{"compound": "YIr2P", "space_group": "Pnma", "method": "r²SCAN", "formation energy per atom [eV/atom]": -0.92}
{"compound": "CGa2Nb4", "space_group": "#227", "method": "r²SCAN", "formation energy per atom [eV/atom]": -0.49}
{"compound": "Ba2InSbSe5", "space_group": "#36", "method": "r²SCAN+rVV10", "formation energy per atom [eV/atom]": -1.40}
{"compound": "CrO16SrZr7", "space_group": "#1", "method": "r²SCAN0", "formation energy per atom [eV/atom]": -3.61}
{"compound": "K2O17Ti8", "space_group": "#12", "method": "r²SCAN+U", "formation energy per atom [eV/atom]": -3.19}
{"compound": "La7O48RhSb8Ti8", "space_group": "#149", "method": "r²SCANh", "formation energy per atom [eV/atom]": -2.72}
{"compound": "AsGa3SeTe2", "space_group": "#8", "method": "r²SCAN+rVV10", "formation energy per atom [eV/atom]": -0.44}
{"compound": "AsCuHfSi", "space_group": "#129", "method": "r²SCAN", "formation energy per atom [eV/atom]": -0.60}
{"compound": "Al3Ge2PtY3", "space_group": "#189", "method": "r²SCAN", "formation energy per atom [eV/atom]": -0.98}
{"compound": "BaPt2Sn2", "space_group": "#12", "method": "r²SCAN", "formation energy per atom [eV/atom]": -0.87}
{"compound": "wolframite-type FeO4V", "method": "r²SCAN+U", "formation energy per atom [eV/atom]": -2.04, "lab value": "FeO4V (P-1): formation enthalpy = -277.72 kcal/mol (298 K)"}
{"compound": "Cr2TeO6", "space_group": "P42/mnm", "method": "r²SCAN", "formation energy per atom [eV/atom]": -1.89}
{"compound": "Bi4MnO18Si5", "space_group": "#6", "method": "HSE06", "formation energy per atom [eV/atom]": -2.12}
{"compound": "Co2Ge2Tm", "space_group": "#139", "method": "r²SCAN", "formation energy per atom [eV/atom]": -0.54}
{"compound": "CdO4Sc2", "space_group": "#227", "method": "r²SCAN", "formation energy per atom [eV/atom]": -3.12}
{"compound": "NdO4Ta", "space_group": "#15", "method": "r²SCAN", "formation energy per atom [eV/atom]": -3.50}
{"compound": "C2Ta2Ti", "space_group": "#15", "method": "PBEsol", "formation energy per atom [eV/atom]": -0.71}
{"compound": "C4H4O3N2", "space_group": "#19", "method": "r²SCAN+rVV10", "formation energy per atom [eV/atom]": -0.55}
{"compound": "AsCdKO4", "space_group": "#148", "method": "r²SCAN", "formation energy per atom [eV/atom]": -1.63}
{"compound": "TeY2Zn2", "space_group": "#187", "method": "r²SCAN", "formation energy per atom [eV/atom]": -0.90}
{"compound": "NbO4Sr2", "space_group": "#64", "method": "r²SCAN", "formation energy per atom [eV/atom]": -3.04}
{"compound": "scheelite-type EuMoO4", "method": "r²SCAN+U", "formation energy per atom [eV/atom]": -2.68}
{"compound": "N8Sc2Y3Zr3", "space_group": "#166", "method": "r²SCAN", "formation energy per atom [eV/atom]": -2.02}
{"compound": "Hf3N4", "space_group": "Cmcm", "method": "r²SCAN", "formation energy per atom [eV/atom]": -1.85}
{"compound": "GaMoO4", "space_group": "#109", "method": "r²SCAN+U", "formation energy per atom [eV/atom]": -2.03}
{"compound": "GaO2Sn", "space_group": "#166", "method": "r²SCAN", "formation energy per atom [eV/atom]": -1.52}
{"compound": "AlOZr6", "space_group": "#148", "method": "r²SCAN", "formation energy per atom [eV/atom]": -0.83}
{"compound": "NdNiIn4", "space_group": "Cmcm", "method": "r²SCAN", "formation energy per atom [eV/atom]": -0.46}
{"compound": "AsNb7O28Sn8", "space_group": "#8", "method": "r²SCANh", "formation energy per atom [eV/atom]": -2.13}
{"compound": "Pt3Ta", "space_group": "#194", "method": "r²SCAN", "formation energy per atom [eV/atom]": -0.74}
{"compound": "Cu7FeO48Y24", "space_group": "#2", "method": "r²SCAN+U", "formation energy per atom [eV/atom]": -3.15}
{"compound": "HgTeI", "space_group": "C2/m", "method": "r²SCAN+rVV10", "formation energy per atom [eV/atom]": -0.23}